Simulation summary

1. triclinic Mg₃Hf₂Zr₄In₃ (P1̄): DFT-PBEsol cell volume per atom 21.0 Å^3/atom
2. rhombohedral Lu₂AgC (R3̄m): MACE-MPA-0 (machine-learned potential) (remark: without LO-TO splitting) highest Γ-point phonon frequency 365 cm-1
3. Ga2BAs3 (Imm2): PET-MAD-S 1.6 (machine-learned potential) cell volume per atom 19.3 Å^3/atom
4. rhombohedral BiCrO₃ (R3̄c): DFT-r2SCAN (remark: not the ground state) theoretical electronic band gap 1.27 eV [experiment: BiCrO3 (C2/c): band gap 2.7 eV (approximate value)]
5. triclinic HgGaAlTeSe₃ (P1): PET-OMAD-S+D3(BJ) (machine-learned potential) formation energy -0.45 eV atom⁻¹
6. monoclinic Ti₄TaWAl₆ (C2/m): DFT-HSE06 cell volume per atom 15.8 Å^3/atom
7. cubic ScIrRhGa (F4̄3m): DFT-PBEsol (remark: without LO-TO splitting) highest Γ-point phonon frequency 276 cm-1
8. monoclinic LuTaO₄ (P2/c), uniaxial [010] strain of +0.8%: DFT-r2SCAN strain energy per atom 0.196 meV per atom, uniaxial stress (+ tensile, − compressive) 0.639 GPa
9. rhombohedral InGa₂BAs₄ (R3m): PET-MAD-S 1.6 (machine-learned potential) Voigt–Reuss–Hill shear modulus 40.02 GPa, VRH-averaged elastic modulus E 100.6 GPa, second-order elastic constant C11 117.9 GPa, second-order elastic constant C12 40.56 GPa, second-order elastic constant C13 36.66 GPa, second-order elastic constant C33 163.8 GPa
10. rhombohedral Sb₂S₂Te (R3̄m): PBEsol+D3 second-order elastic constant C13 40.36 GPa, second-order elastic constant C33 72.66 GPa, second-order elastic constant C44 51.84 GPa, νH 0.260
11. orthorhombic ZrRhPdCu (Pmmm): DFT-HSE06 isotropic aggregate VS 2.857 km/s, Debye temperature from elastic constants 385.1 K
12. cubic NbPt₃ (Pm3̄m): DFT-r2SCAN lowest ω_opt(Γ) (< 0 if imaginary) 100.8 cm-1
13. LuScZnIn (I4/mmm): DFT (LDA) DOS within ~0.4 eV of EF 0.686 states/eV per atom
14. rhombohedral perovskite LaGaO₃, uniaxial [11̄00] strain of +1.2%: DFT-r2SCAN strain energy per atom 1.258 meV per atom, uniaxial stress (+ tensile, − compressive) 2.848 GPa
15. tetragonal LaPb₂ (I4₁/amd): DFT-PBEsol formation energy -0.35 eV atom⁻¹ [experiment: LaPb2 (phase not stated): formation enthalpy -180.8 kJ/mol, or -0.6246 eV/atom (direct isoperibol calorimetry)]
16. orthorhombic ordered LuSBr₀.₅I₀.₅ (Pmm2): HSE06+D3 lattice constant a 4.022 Å, cell length b 5.262 Å, unit-cell edge length c 8.866 Å, D_calc 5.494 g/cm3, average distance from each atom to its closest neighbor 2.734 Å
17. CuLi (Pm-3m): DFT-PBEsol DOS within ~0.2 eV of EF 0.304 states/eV per atom
18. hexagonal Sc₃Ir₂Sn₃ (P6̄2m): DFT-r2SCAN cell volume per atom 19.8 Å^3/atom
19. tetragonal Zr₄NiPd (I422): mBEEF cell volume per atom 19.0 Å^3/atom
20. monoclinic TaWSe₃S (Pm), (001) biaxial strain, ε = -0.75%: r²SCAN+D3(BJ) lowest ω_opt(Γ) (< 0 if imaginary) 59.57 cm-1
21. MgGa2Se2Te2 (C2): DFT-HSE06 theoretical lowest direct band-gap energy E_dir 2.335 eV
22. cubic ordered Hf₀.₇₅Ti₀.₂₅RhSb (P4̄3m): DFT-HSE06 formation energy -1.17 eV atom⁻¹
23. hexagonal GaBNAs (P6̄m2), (0001) biaxial strain, ε = -3%: rev-vdW-DF2 (remark: without LO-TO splitting) highest Γ-point phonon frequency 1014 cm-1
24. tetragonal La₃RuZn₂ (P4/mmm): DFT-HSE06 cell volume per atom 25.5 Å^3/atom